DFT results

Formula	Space group	Case	Method	Remark	Smallest-magnitude principal value of the ¹⁷O hyperfine tensor [MHz]	¹⁷O principal hyperfine coupling constant (middle by magnitude) [MHz]	Largest-magnitude principal value of the ¹⁷O hyperfine tensor [MHz]	Core correction A1c to the ¹⁷O Fermi-contact hyperfine coupling [MHz]
alpha-quartz germanium dioxide	P3121	defect pair of Hf substituting for Ge and Si substituting for Ge (HfGe–SiGe), charge +1, spin 1/2, about C1 symmetry, nucleus: O with 1 Si at 1.69 Å and 1 Hf at 2.10 Å, with the most spin	DFT-HSE06	HSE06, which gave the structure, may spread the hole too far	69.7	70.9	-275	96.9
A-type lanthanum oxide	-	Co substituting for La (CoLa), charge -1, spin 3/2, about C3v symmetry, nucleus: O with 1 Co at 2.08 Å and 4 La at 2.33 to 3.24 Å, 2.08 Å from the atom with the most spin	DFT-HSE06	-	-8.49	-8.49	-17.0	2.30
antiferrodistortive strontium titanate	-	Os substituting for Ti (OsTi), charge 0, spin 1, about C1 symmetry, nucleus: O with 1 Ti at 1.89 Å, 1 Os at 2.00 Å and 2 Sr at 2.69 to 2.70 Å, 2.0 Å from the atom with the most spin	DFT-HSE06	some of the distortion may be the host's own	1.91	3.78	-5.48	2.13
baddeleyite-type hafnium oxide	-	defect pair of In substituting for Hf and N substituting for O (InHf–NO), charge -1, spin 1/2, on the O site with 3 Hf at a mean 2.08 Å, about C1 symmetry, nucleus: O with 3 Hf at 2.04 to 2.15 Å, 2.77 Å from the atom with the most spin	DFT-HSE06	this charge is never the stable one	-7.18	-7.46	-24.2	4.47